Relaxed structures from a DFT study of a neutral B atom on Ga's site in clean GaAs(111)B-2×2

They can include metastable forms and reference structures, such as a clean host or a free molecule. Learned potentials proposed many of the starting structures, and made any amorphous part.

A slab (As72BGa59H18), relaxed in r2SCAN+rVV10 with the first 45 atoms held:
150
Lattice="13.834 0 0 6.917 11.9806 0 0 0 32.5" pbc="T T F"
H 12.394 0.087 6
H 0.795 1.204 6
H 7.562 2.704 6
H 5.477 4.08 6
H 7.712 5.197 6
H 14.479 6.697 6
H 12.394 8.073 6
H 14.628 9.191 6
H 7.562 10.691 6
As 0 0 6.51
As 6.917 3.994 6.51
As 13.834 7.987 6.51
H 6.917 0 7.4
H 3.458 1.997 7.4
H 10.375 1.997 7.4
H 13.834 3.994 7.4
H 3.459 5.99 7.4
H 10.376 5.99 7.4
H 6.917 7.987 7.4
H 10.376 9.984 7.4
H 17.293 9.984 7.4
Ga 0 0 8.97
Ga 6.917 0 8.97
Ga 3.458 1.997 8.97
Ga 10.375 1.997 8.97
Ga 6.917 3.994 8.97
Ga 13.834 3.994 8.97
Ga 3.459 5.99 8.97
Ga 10.376 5.99 8.97
Ga 6.917 7.987 8.97
Ga 13.834 7.987 8.97
Ga 10.376 9.984 8.97
Ga 17.293 9.984 8.97
As 2.306 0 9.785
As 9.223 0 9.785
As 5.764 1.997 9.785
As 12.681 1.997 9.785
As 2.306 3.994 9.785
As 9.223 3.994 9.785
As 5.764 5.99 9.785
As 12.681 5.99 9.785
As 9.223 7.987 9.785
As 16.14 7.987 9.785
As 5.764 9.984 9.785
As 12.681 9.984 9.785
Ga 2.281 0 12.239
Ga 9.215 0.003 12.204
Ga 5.782 2.014 12.23
Ga 12.696 1.983 12.23
Ga 2.306 3.994 12.207
Ga 9.198 3.994 12.24
Ga 5.783 5.975 12.23
Ga 12.696 6.005 12.23
Ga 9.215 7.985 12.204
Ga 16.115 7.987 12.239
Ga 12.694 9.962 12.233
Ga 19.61 10.007 12.233
As 4.615 -0.001 13.008
As 11.515 0.01 13.028
As 4.614 3.994 13.028
As 11.53 3.994 13.016
As 4.615 7.988 13.008
As 11.515 7.978 13.028
As 8.073 1.988 13.068
As 14.99 2.007 13.06
As 8.074 5.999 13.068
As 14.99 5.98 13.06
As 8.072 9.974 13.06
As 14.989 9.994 13.06
Ga 11.518 0.019 15.457
Ga 8.067 1.992 15.515
Ga 14.984 2.006 15.504
Ga 4.634 3.994 15.457
Ga 11.534 3.994 15.481
Ga 8.067 5.995 15.515
Ga 14.984 5.982 15.504
Ga 4.621 7.989 15.47
Ga 11.518 7.969 15.457
Ga 8.064 9.977 15.504
Ga 14.981 9.991 15.504
Ga 11.538 11.979 15.47
As 13.81 0.001 16.276
As 3.474 2.013 16.267
As 10.376 2.005 16.316
As 6.922 3.993 16.325
As 13.831 3.993 16.348
As 3.474 5.975 16.267
As 10.376 5.982 16.316
As 6.912 7.988 16.347
As 13.81 7.986 16.277
As 10.39 9.967 16.268
As 17.307 10 16.267
As 13.828 11.979 16.348
Ga 3.48 2.045 18.704
Ga 3.48 5.943 18.703
Ga 13.781 7.997 18.71
Ga 10.413 9.946 18.704
Ga 17.33 10.022 18.703
Ga 20.698 11.971 18.71
Ga 10.383 1.993 18.767
Ga 6.908 3.994 18.773
Ga 13.835 3.994 18.813
Ga 10.382 5.995 18.766
Ga 6.912 7.99 18.813
Ga 13.829 11.977 18.813
As 2.306 0 19.314
As 16.14 7.987 19.313
As 5.752 2.005 19.608
As 12.681 1.981 19.608
As 2.317 3.993 19.628
As 9.224 3.993 19.604
As 5.751 5.981 19.608
As 12.68 6.006 19.608
As 9.238 7.994 19.598
As 12.676 9.975 19.639
As 19.593 9.992 19.638
As 16.155 11.973 19.598
Ga 2.306 0.001 21.681
B 9.223 3.994 21.685
Ga 16.14 7.988 21.681
Ga 9.418 0.064 22.064
Ga 12.526 1.862 22.072
Ga 5.725 2.198 22.072
Ga 2.49 3.994 22.118
Ga 5.722 5.79 22.072
Ga 12.528 6.125 22.071
Ga 9.418 7.92 22.064
Ga 12.587 9.825 22.126
Ga 19.508 10.143 22.125
As 8.24 2.288 22.495
As 11.191 3.993 22.498
As 8.238 5.699 22.495
As 4.551 0.029 22.673
As 1.158 1.931 22.671
As 14.994 6.057 22.67
As 18.385 7.959 22.672
As 15.042 9.947 22.671
As 8.126 10.021 22.67
As 11.518 0.014 23.274
As 4.628 3.993 23.275
As 11.518 7.97 23.274
As 8.511 2.761 24.87
As 10.645 3.993 24.872
As 8.512 5.226 24.87
As 3.738 0.028 24.987
As 1.564 1.23 24.986
As 15.4 6.759 24.985
As 17.575 7.96 24.986
As 15.447 9.243 24.985
As 8.527 10.726 24.984

A slab (As72BGa59H18), relaxed in r2SCAN+rVV10 with the first 45 atoms held:
150
Lattice="13.834 0 0 6.917 11.9806 0 0 0 32.5" pbc="T T F"
H 12.394 0.087 6
H 0.795 1.204 6
H 7.562 2.704 6
H 5.477 4.08 6
H 7.712 5.197 6
H 14.479 6.697 6
H 12.394 8.073 6
H 14.628 9.191 6
H 7.562 10.691 6
As 0 0 6.51
As 6.917 3.994 6.51
As 13.834 7.987 6.51
H 6.917 0 7.4
H 3.458 1.997 7.4
H 10.375 1.997 7.4
H 13.834 3.994 7.4
H 3.459 5.99 7.4
H 10.376 5.99 7.4
H 6.917 7.987 7.4
H 10.376 9.984 7.4
H 17.293 9.984 7.4
Ga 0 0 8.97
Ga 6.917 0 8.97
Ga 3.458 1.997 8.97
Ga 10.375 1.997 8.97
Ga 6.917 3.994 8.97
Ga 13.834 3.994 8.97
Ga 3.459 5.99 8.97
Ga 10.376 5.99 8.97
Ga 6.917 7.987 8.97
Ga 13.834 7.987 8.97
Ga 10.376 9.984 8.97
Ga 17.293 9.984 8.97
As 2.306 0 9.785
As 9.223 0 9.785
As 5.764 1.997 9.785
As 12.681 1.997 9.785
As 2.306 3.994 9.785
As 9.223 3.994 9.785
As 5.764 5.99 9.785
As 12.681 5.99 9.785
As 9.223 7.987 9.785
As 16.14 7.987 9.785
As 5.764 9.984 9.785
As 12.681 9.984 9.785
Ga 9.212 0.004 12.207
Ga 5.783 2.012 12.23
Ga 12.698 1.982 12.228
Ga 9.196 3.994 12.241
Ga 16.131 3.995 12.204
Ga 5.782 5.976 12.228
Ga 12.703 6.006 12.232
Ga 9.213 7.988 12.205
Ga 16.116 7.986 12.241
Ga 5.783 9.998 12.231
Ga 12.699 9.969 12.228
Ga 9.196 11.977 12.243
As 11.521 0 13.009
As 4.604 3.994 13.008
As 11.531 3.993 13.011
As 4.616 7.986 13.015
As 11.52 7.987 13.009
As 11.532 11.979 13.011
As 8.071 1.991 13.079
As 14.989 2.006 13.063
As 8.072 6 13.066
As 14.995 5.981 13.079
As 8.071 9.971 13.08
As 14.991 9.993 13.063
Ga 11.529 0 15.428
Ga 4.613 3.995 15.427
Ga 11.528 7.987 15.428
Ga 8.061 1.999 15.533
Ga 14.981 2.003 15.509
Ga 11.536 3.994 15.475
Ga 8.063 5.997 15.514
Ga 14.994 5.983 15.533
Ga 4.623 7.984 15.479
Ga 8.062 9.97 15.535
Ga 14.984 9.99 15.509
Ga 11.538 11.978 15.474
As 13.807 0.003 16.291
As 3.474 2.013 16.26
As 10.394 1.978 16.276
As 6.88 4.008 16.307
As 3.493 5.97 16.298
As 10.391 6.008 16.269
As 13.806 7.988 16.285
As 10.395 9.966 16.282
As 17.31 10 16.269
As 13.826 3.991 16.355
As 6.905 7.973 16.377
As 13.83 11.976 16.355
Ga 13.778 0.01 18.73
Ga 10.412 1.943 18.717
Ga 3.49 2.043 18.695
Ga 3.51 5.94 18.748
Ga 10.404 6.037 18.708
Ga 13.768 7.988 18.723
Ga 10.415 9.944 18.724
Ga 17.326 10.028 18.708
Ga 6.847 4.008 18.754
Ga 13.821 3.994 18.821
Ga 13.837 11.971 18.821
Ga 6.9 7.962 18.851
As 2.31 0.006 19.316
As 9.222 3.988 19.286
As 16.137 7.983 19.286
As 5.758 1.996 19.614
As 2.311 3.987 19.604
As 12.669 6 19.64
As 9.233 7.991 19.613
As 19.598 9.992 19.623
As 16.157 11.974 19.63
As 12.673 1.993 19.664
As 12.684 9.974 19.664
As 5.757 5.977 19.794
Ga 9.136 4.006 21.646
Ga 16.194 7.917 21.645
Ga 2.327 0.036 21.683
B 5.718 5.913 21.942
Ga 5.691 2.242 22.079
Ga 2.556 4.051 22.072
Ga 12.553 6.147 22.123
Ga 9.331 7.966 22.094
Ga 19.528 10.065 22.101
Ga 16.342 11.947 22.116
Ga 12.583 1.841 22.157
Ga 12.595 9.821 22.157
As 7.841 5.926 22.512
As 4.67 7.756 22.513
As 4.55 0.061 22.695
As 1.237 1.974 22.693
As 8.107 2.045 22.657
As 11.347 4.021 22.693
As 15.013 6.044 22.657
As 15.102 9.841 22.69
As 8.129 10.084 22.669
As 4.802 4.324 23.013
As 11.463 7.972 23.288
As 18.465 11.917 23.288
As 8.196 5.273 24.866
As 17.761 7.736 24.867
As 3.748 0.016 25.009
As 1.598 1.257 25.007
As 8.378 2.802 24.966
As 10.437 4.187 24.977
As 15.531 6.66 24.965
As 15.701 9.136 24.975
As 8.514 10.752 24.991

A slab (As72BGa59H18), relaxed in r2SCAN+rVV10 with the first 45 atoms held:
150
Lattice="13.834 0 0 6.917 11.9806 0 0 0 32.5" pbc="T T F"
H 12.394 0.087 6
H 0.795 1.204 6
H 7.562 2.704 6
H 5.477 4.08 6
H 7.712 5.197 6
H 14.479 6.697 6
H 12.394 8.073 6
H 14.628 9.191 6
H 7.562 10.691 6
As 0 0 6.51
As 6.917 3.994 6.51
As 13.834 7.987 6.51
H 6.917 0 7.4
H 3.458 1.997 7.4
H 10.375 1.997 7.4
H 13.834 3.994 7.4
H 3.459 5.99 7.4
H 10.376 5.99 7.4
H 6.917 7.987 7.4
H 10.376 9.984 7.4
H 17.293 9.984 7.4
Ga 0 0 8.97
Ga 6.917 0 8.97
Ga 3.458 1.997 8.97
Ga 10.375 1.997 8.97
Ga 6.917 3.994 8.97
Ga 13.834 3.994 8.97
Ga 3.459 5.99 8.97
Ga 10.376 5.99 8.97
Ga 6.917 7.987 8.97
Ga 13.834 7.987 8.97
Ga 10.376 9.984 8.97
Ga 17.293 9.984 8.97
As 2.306 0 9.785
As 9.223 0 9.785
As 5.764 1.997 9.785
As 12.681 1.997 9.785
As 2.306 3.994 9.785
As 9.223 3.994 9.785
As 5.764 5.99 9.785
As 12.681 5.99 9.785
As 9.223 7.987 9.785
As 16.14 7.987 9.785
As 5.764 9.984 9.785
As 12.681 9.984 9.785
Ga 9.205 0.017 12.212
Ga 5.784 2.016 12.229
Ga 12.699 1.985 12.226
Ga 2.318 3.994 12.213
Ga 9.192 3.994 12.241
Ga 5.785 5.972 12.229
Ga 12.699 6.003 12.226
Ga 9.205 7.971 12.212
Ga 16.116 7.99 12.237
Ga 5.778 10.002 12.226
Ga 12.695 9.967 12.226
Ga 9.199 11.978 12.237
As 4.616 0.001 13.003
As 11.517 0.005 13.003
As 4.63 3.994 13.047
As 11.529 3.994 13.005
As 4.616 7.987 13.003
As 11.517 7.983 13.003
As 1.159 2.007 13.055
As 8.061 2.007 13.1
As 8.061 5.98 13.1
As 14.992 5.98 13.055
As 8.072 9.971 13.056
As 14.989 9.996 13.056
Ga 11.525 0.001 15.421
Ga 11.525 7.987 15.421
Ga 4.623 0.001 15.464
Ga 14.979 2.006 15.498
Ga 4.653 3.994 15.484
Ga 11.534 3.994 15.466
Ga 14.979 5.981 15.498
Ga 4.623 7.987 15.464
Ga 8.069 9.978 15.499
Ga 14.986 9.99 15.499
Ga 8.045 2.024 15.564
Ga 8.045 5.964 15.564
As 3.472 2.014 16.247
As 3.471 5.973 16.247
As 13.807 -0.001 16.264
As 10.387 1.982 16.261
As 13.825 3.993 16.341
As 10.387 6.005 16.261
As 6.915 7.988 16.337
As 13.807 7.987 16.264
As 10.393 9.968 16.26
As 17.31 9.999 16.26
As 13.832 11.979 16.337
As 6.888 3.993 16.532
Ga 13.776 -0.001 18.697
Ga 10.326 1.986 18.694
Ga 3.552 2.091 18.676
B 6.891 3.994 18.679
Ga 3.551 5.896 18.676
Ga 10.327 6.002 18.694
Ga 13.776 7.988 18.697
Ga 10.416 9.951 18.699
Ga 17.333 10.017 18.698
Ga 6.927 0.078 18.796
Ga 13.819 3.994 18.806
Ga 6.928 7.91 18.795
As 8.967 3.994 19.231
As 2.335 0.039 19.268
As 16.17 7.948 19.267
As 5.898 2.241 19.483
As 5.898 5.746 19.483
As 12.626 1.994 19.603
As 2.315 3.993 19.596
As 12.627 5.993 19.603
As 9.241 7.997 19.609
As 5.78 9.948 19.611
As 12.697 10.019 19.612
As 16.158 11.97 19.609
Ga 2.31 0.01 21.629
Ga 9.173 3.994 21.607
Ga 16.144 7.979 21.629
Ga 5.705 2.213 21.999
Ga 5.703 5.775 21.999
Ga 12.58 1.835 22.084
Ga 2.504 3.994 22.074
Ga 12.582 6.152 22.083
Ga 9.419 7.992 22.092
Ga 12.6 9.834 22.092
Ga 19.519 10.134 22.092
Ga 16.336 11.975 22.092
As 4.553 0.04 22.576
As 1.195 1.932 22.631
As 8.116 2.067 22.646
As 11.411 3.994 22.596
As 8.115 5.921 22.646
As 15.031 6.056 22.631
As 18.388 7.947 22.575
As 15.051 9.899 22.654
As 8.135 10.069 22.654
As 4.631 3.993 23.238
As 11.538 7.995 23.264
As 18.456 11.971 23.265
As 3.8 0.08 24.909
As 1.624 1.272 24.946
As 10.652 3.994 24.924
As 15.459 6.714 24.946
As 17.635 7.905 24.909
As 8.504 2.753 24.959
As 8.504 5.235 24.959
As 15.509 9.196 24.958
As 8.59 10.771 24.958

A slab (As72BGa59H18), relaxed in r2SCAN+rVV10 with the first 45 atoms held:
150
Lattice="13.834 0 0 6.917 11.9806 0 0 0 32.5" pbc="T T F"
H 12.394 0.087 6
H 0.795 1.204 6
H 7.562 2.704 6
H 5.477 4.08 6
H 7.712 5.197 6
H 14.479 6.697 6
H 12.394 8.073 6
H 14.628 9.191 6
H 7.562 10.691 6
As 0 0 6.51
As 6.917 3.994 6.51
As 13.834 7.987 6.51
H 6.917 0 7.4
H 3.458 1.997 7.4
H 10.375 1.997 7.4
H 13.834 3.994 7.4
H 3.459 5.99 7.4
H 10.376 5.99 7.4
H 6.917 7.987 7.4
H 10.376 9.984 7.4
H 17.293 9.984 7.4
Ga 0 0 8.97
Ga 6.917 0 8.97
Ga 3.458 1.997 8.97
Ga 10.375 1.997 8.97
Ga 6.917 3.994 8.97
Ga 13.834 3.994 8.97
Ga 3.459 5.99 8.97
Ga 10.376 5.99 8.97
Ga 6.917 7.987 8.97
Ga 13.834 7.987 8.97
Ga 10.376 9.984 8.97
Ga 17.293 9.984 8.97
As 2.306 0 9.785
As 9.223 0 9.785
As 5.764 1.997 9.785
As 12.681 1.997 9.785
As 2.306 3.994 9.785
As 9.223 3.994 9.785
As 5.764 5.99 9.785
As 12.681 5.99 9.785
As 9.223 7.987 9.785
As 16.14 7.987 9.785
As 5.764 9.984 9.785
As 12.681 9.984 9.785
Ga 9.215 0.003 12.201
Ga 5.779 2.012 12.226
Ga 12.696 1.983 12.226
Ga 16.132 3.991 12.201
Ga 5.785 5.982 12.23
Ga 12.701 6.008 12.226
Ga 9.208 7.987 12.204
Ga 5.785 9.993 12.23
Ga 12.701 9.967 12.226
Ga 9.189 4.011 12.251
Ga 16.135 7.987 12.251
Ga 9.189 11.964 12.251
As 4.605 3.996 13
As 11.53 3.997 13.005
As 11.518 7.987 13
As 11.53 11.978 13.005
As 18.439 11.978 13
As 1.156 2.003 13.057
As 8.072 1.991 13.057
As 8.061 6.021 13.102
As 14.994 5.981 13.058
As 4.639 7.987 13.052
As 8.061 9.953 13.102
As 14.994 9.993 13.057
Ga 4.615 3.998 15.417
Ga 11.525 7.987 15.417
Ga 18.449 11.977 15.417
Ga 4.62 0.003 15.466
Ga 8.07 1.989 15.501
Ga 14.987 2.004 15.501
Ga 11.537 3.991 15.466
Ga 14.982 5.986 15.501
Ga 4.66 7.987 15.537
Ga 14.982 9.988 15.501
Ga 8.049 6.029 15.568
Ga 8.048 9.945 15.568
As 6.913 0 16.338
As 13.811 0 16.266
As 3.478 2.019 16.259
As 10.395 1.975 16.259
As 6.894 3.993 16.266
As 13.83 3.993 16.338
As 3.474 5.974 16.258
As 10.392 6.006 16.257
As 13.804 7.987 16.268
As 10.392 9.968 16.257
As 17.309 10 16.257
As 6.916 7.987 16.6
Ga 10.42 1.93 18.696
Ga 3.502 2.064 18.696
Ga 6.875 4.073 18.696
Ga 3.552 5.995 18.691
Ga 10.332 6.064 18.69
Ga 13.754 7.987 18.703
Ga 10.332 9.91 18.69
Ga 17.386 9.979 18.69
Ga 6.875 11.902 18.696
Ga 6.915 0 18.801
Ga 13.832 3.994 18.801
B 6.916 7.988 18.777
As 2.316 0.015 19.285
As 9.233 3.978 19.285
As 16.124 7.987 19.285
As 5.894 6.213 19.504
As 8.969 7.987 19.495
As 5.894 9.761 19.503
As 12.698 1.94 19.609
As 5.781 2.053 19.608
As 2.349 4.035 19.599
As 12.625 6.005 19.608
As 12.626 9.969 19.609
As 16.183 11.939 19.598
Ga 2.314 0.012 21.649
Ga 9.231 3.983 21.649
Ga 16.128 7.988 21.648
Ga 5.707 5.889 22.003
Ga 9.342 7.988 21.998
Ga 19.541 10.085 22.003
Ga 12.6 1.825 22.087
Ga 5.684 2.168 22.087
Ga 2.497 4.009 22.08
Ga 12.575 6.147 22.087
Ga 12.574 9.827 22.087
Ga 16.331 11.966 22.08
As 8.119 5.909 22.639
As 18.351 7.987 22.641
As 8.12 10.066 22.639
As 4.53 0.013 22.656
As 1.207 1.933 22.654
As 8.125 2.062 22.654
As 11.447 3.981 22.656
As 15.019 6.068 22.653
As 15.018 9.907 22.654
As 4.647 4.054 23.189
As 11.458 7.987 23.19
As 18.481 11.919 23.189
As 3.74 0 24.972
As 1.59 1.243 24.971
As 8.507 2.753 24.97
As 10.658 3.994 24.972
As 8.507 5.237 24.961
As 15.424 6.746 24.97
As 17.576 7.987 24.962
As 15.424 9.23 24.97
As 8.506 10.739 24.96

A slab (As72BGa59H18), relaxed in r2SCAN+rVV10 with the first 45 atoms held:
150
Lattice="13.834 0 0 6.917 11.9806 0 0 0 32.5" pbc="T T F"
H 12.394 0.087 6
H 0.795 1.204 6
H 7.562 2.704 6
H 5.477 4.08 6
H 7.712 5.197 6
H 14.479 6.697 6
H 12.394 8.073 6
H 14.628 9.191 6
H 7.562 10.691 6
As 0 0 6.51
As 6.917 3.994 6.51
As 13.834 7.987 6.51
H 6.917 0 7.4
H 3.458 1.997 7.4
H 10.375 1.997 7.4
H 13.834 3.994 7.4
H 3.459 5.99 7.4
H 10.376 5.99 7.4
H 6.917 7.987 7.4
H 10.376 9.984 7.4
H 17.293 9.984 7.4
Ga 0 0 8.97
Ga 6.917 0 8.97
Ga 3.458 1.997 8.97
Ga 10.375 1.997 8.97
Ga 6.917 3.994 8.97
Ga 13.834 3.994 8.97
Ga 3.459 5.99 8.97
Ga 10.376 5.99 8.97
Ga 6.917 7.987 8.97
Ga 13.834 7.987 8.97
Ga 10.376 9.984 8.97
Ga 17.293 9.984 8.97
As 2.306 0 9.785
As 9.223 0 9.785
As 5.764 1.997 9.785
As 12.681 1.997 9.785
As 2.306 3.994 9.785
As 9.223 3.994 9.785
As 5.764 5.99 9.785
As 12.681 5.99 9.785
As 9.223 7.987 9.785
As 16.14 7.987 9.785
As 5.764 9.984 9.785
As 12.681 9.984 9.785
Ga 2.284 0.001 12.235
Ga 9.217 0.001 12.198
Ga 5.783 2.015 12.223
Ga 12.697 1.982 12.224
Ga 16.131 3.997 12.198
Ga 12.697 6.007 12.223
Ga 9.197 7.956 12.226
Ga 16.115 7.985 12.235
Ga 5.783 9.998 12.222
Ga 12.697 9.972 12.224
Ga 9.181 4.026 12.265
Ga 5.816 5.977 12.253
As 4.617 0.004 13.001
As 8.077 1.992 13.044
As 14.99 2.007 13.05
As 4.606 4 12.988
As 11.527 3.995 12.992
As 4.617 7.983 12.989
As 11.515 7.988 12.988
As 8.078 9.971 13.042
As 14.99 9.994 13.05
As 18.439 11.979 12.996
As 14.987 5.981 13.054
As 8.072 6.002 13.284
Ga 4.682 4.046 15.401
Ga 11.46 4.024 15.447
Ga 4.685 7.936 15.445
Ga 11.45 7.954 15.401
Ga 18.456 11.965 15.412
Ga 4.629 0.015 15.461
Ga 14.985 2.006 15.491
Ga 8.08 2.073 15.482
B 8.067 5.997 15.453
Ga 14.967 5.984 15.496
Ga 8.08 9.897 15.48
Ga 14.983 9.991 15.492
As 10.122 6.006 16.144
As 10.399 1.969 16.246
As 3.509 2.057 16.236
As 7.031 4.226 16.152
As 3.466 5.972 16.247
As 7.048 7.755 16.215
As 13.756 7.979 16.246
As 10.398 9.974 16.247
As 17.341 9.961 16.236
As 6.912 11.933 16.246
As 6.932 0.048 16.32
As 13.779 4.001 16.32
Ga 6.891 4.046 18.614
Ga 10.348 6.037 18.609
Ga 10.412 1.944 18.682
Ga 3.498 2.055 18.671
Ga 3.491 5.943 18.683
Ga 6.948 7.932 18.715
Ga 13.765 7.987 18.678
Ga 10.41 9.938 18.682
Ga 17.334 10.021 18.672
Ga 20.699 11.968 18.679
Ga 6.92 0.012 18.783
Ga 13.82 3.995 18.783
As 2.314 0.007 19.263
As 9.228 3.987 19.275
As 16.132 7.985 19.263
As 5.783 2.046 19.551
As 12.682 1.977 19.599
As 2.311 3.995 19.587
As 5.762 5.978 19.6
As 12.632 6 19.551
As 9.238 7.984 19.59
As 5.785 9.951 19.551
As 12.68 9.982 19.599
As 16.16 11.971 19.588
Ga 2.312 0.006 21.626
Ga 9.225 3.994 21.638
Ga 16.135 7.987 21.626
Ga 5.685 2.177 22.046
Ga 12.568 6.151 22.047
Ga 19.521 10.12 22.047
Ga 12.592 1.828 22.079
Ga 2.491 3.996 22.071
Ga 5.673 5.827 22.083
Ga 9.412 7.984 22.076
Ga 12.588 9.826 22.079
Ga 16.333 11.974 22.071
As 4.536 0.013 22.618
As 1.199 1.923 22.637
As 8.12 2.068 22.634
As 11.444 3.988 22.637
As 8.115 5.915 22.643
As 15.017 6.063 22.614
As 18.355 7.979 22.632
As 15.03 9.908 22.637
As 8.125 10.059 22.629
As 4.612 3.988 23.245
As 11.532 7.983 23.245
As 18.46 11.954 23.228
As 3.758 0.013 24.939
As 15.404 6.737 24.937
As 17.562 7.968 24.948
As 8.529 10.74 24.947
As 1.601 1.242 24.952
As 8.508 2.747 24.954
As 10.66 3.989 24.956
As 8.509 5.23 24.959
As 15.419 9.219 24.952

A slab (As72BGa59H18), relaxed in r2SCAN+rVV10 with the first 45 atoms held:
150
Lattice="13.834 0 0 6.917 11.9806 0 0 0 32.5" pbc="T T F"
H 12.394 0.087 6
H 0.795 1.204 6
H 7.562 2.704 6
H 5.477 4.08 6
H 7.712 5.197 6
H 14.479 6.697 6
H 12.394 8.073 6
H 14.628 9.191 6
H 7.562 10.691 6
As 0 0 6.51
As 6.917 3.994 6.51
As 13.834 7.987 6.51
H 6.917 0 7.4
H 3.458 1.997 7.4
H 10.375 1.997 7.4
H 13.834 3.994 7.4
H 3.459 5.99 7.4
H 10.376 5.99 7.4
H 6.917 7.987 7.4
H 10.376 9.984 7.4
H 17.293 9.984 7.4
Ga 0 0 8.97
Ga 6.917 0 8.97
Ga 3.458 1.997 8.97
Ga 10.375 1.997 8.97
Ga 6.917 3.994 8.97
Ga 13.834 3.994 8.97
Ga 3.459 5.99 8.97
Ga 10.376 5.99 8.97
Ga 6.917 7.987 8.97
Ga 13.834 7.987 8.97
Ga 10.376 9.984 8.97
Ga 17.293 9.984 8.97
As 2.306 0 9.785
As 9.223 0 9.785
As 5.764 1.997 9.785
As 12.681 1.997 9.785
As 2.306 3.994 9.785
As 9.223 3.994 9.785
As 5.764 5.99 9.785
As 12.681 5.99 9.785
As 9.223 7.987 9.785
As 16.14 7.987 9.785
As 5.764 9.984 9.785
As 12.681 9.984 9.785
Ga 2.281 0.002 12.234
Ga 9.212 -0.001 12.198
Ga 12.698 1.985 12.223
Ga 2.34 3.994 12.227
Ga 9.195 3.994 12.234
Ga 12.698 6.003 12.223
Ga 9.212 7.989 12.198
Ga 16.115 7.986 12.234
Ga 5.782 9.997 12.223
Ga 12.699 9.971 12.223
Ga 5.76 2.047 12.254
Ga 5.76 5.941 12.254
As 4.617 0.007 12.989
As 11.52 0 12.992
As 8.065 1.987 13.042
As 14.993 2.013 13.042
As 11.529 3.994 12.999
As 8.065 6 13.042
As 14.993 5.974 13.042
As 4.617 7.981 12.989
As 11.52 7.987 12.992
As 8.073 9.976 13.052
As 14.99 9.992 13.052
As 4.604 3.994 13.249
Ga 11.528 0 15.406
Ga 4.632 0.083 15.444
B 4.611 3.994 15.398
Ga 4.632 7.905 15.444
Ga 11.528 7.988 15.406
Ga 7.988 2.02 15.479
Ga 1.213 2.056 15.479
Ga 11.523 3.994 15.459
Ga 15.047 5.931 15.479
Ga 7.988 5.967 15.479
Ga 8.072 9.989 15.494
Ga 14.989 9.979 15.494
As 3.604 2.241 16.148
As 3.604 5.746 16.148
As 13.837 0.039 16.24
As 10.341 1.985 16.231
As 6.63 3.993 16.155
As 10.342 6.002 16.231
As 13.838 7.947 16.24
As 10.41 10.012 16.231
As 17.327 9.955 16.231
As 13.821 3.993 16.331
As 6.915 7.993 16.331
As 13.832 11.974 16.331
Ga 3.519 2.096 18.612
Ga 6.798 3.994 18.618
Ga 3.519 5.892 18.612
Ga 13.784 0.01 18.672
Ga 10.394 1.953 18.666
Ga 10.394 6.035 18.666
Ga 13.784 7.977 18.672
Ga 10.411 9.95 18.666
Ga 17.328 10.019 18.666
Ga 6.913 0.001 18.794
Ga 13.832 3.994 18.794
Ga 6.913 7.986 18.794
As 2.328 0.039 19.216
As 9.177 3.994 19.216
As 16.162 7.948 19.216
As 5.756 2.01 19.6
As 12.665 1.987 19.591
As 2.322 3.994 19.591
As 5.756 5.977 19.601
As 12.665 6 19.591
As 9.24 7.996 19.581
As 12.68 9.965 19.591
As 19.597 10.002 19.591
As 16.157 11.972 19.581
Ga 2.322 0.03 21.591
Ga 9.19 3.995 21.591
Ga 16.156 7.96 21.591
Ga 12.579 1.836 22.071
Ga 5.668 2.163 22.081
Ga 2.497 3.994 22.075
Ga 5.668 5.825 22.082
Ga 12.58 6.152 22.07
Ga 9.413 7.995 22.063
Ga 12.591 9.816 22.07
Ga 19.509 10.152 22.07
Ga 16.33 11.974 22.063
As 4.529 0 22.625
As 1.194 1.927 22.623
As 8.111 2.068 22.622
As 11.419 3.994 22.599
As 8.11 5.921 22.622
As 15.028 6.061 22.622
As 18.363 7.987 22.625
As 15.041 9.891 22.597
As 8.125 10.078 22.597
As 11.526 0 23.251
As 4.61 3.993 23.262
As 11.526 7.987 23.251
As 3.738 -0.001 24.937
As 1.588 1.242 24.936
As 8.506 2.753 24.935
As 10.656 3.994 24.921
As 8.507 5.237 24.936
As 15.421 6.747 24.935
As 17.572 7.989 24.937
As 15.422 9.23 24.919
As 8.505 10.739 24.918
